Simulation summary

A Cu-on-Rh substitution (Cu_Rh) in AuRhZr (space group #107) (1/9 substitution) was studied in DFT (r2SCAN), where its substitution energy equals 0.3 eV.

Within DFT (r2SCAN), a Si-on-P substitution (Si_P) in Al4GaP4As (space group #82) (1/16 substitution) is found to have a substitution energy of 2.8 eV.